Computed values

Calculations on PbSiCSn in Pmm2 (under uniaxial strain of +1% in the [010] direction) with r2SCAN+rVV10 yield a theoretical band-gap energy of 0.00 eV.